Computed values

| Compound | Symmetry | Case | Functional | Calculated bandgap [eV] |
|---|---|---|---|---|
| orthorhombic CoNiAl2 | Cmmm, no. 65 | under biaxial strain of +0.5% in the (001) plane | PW91 | 0.00 |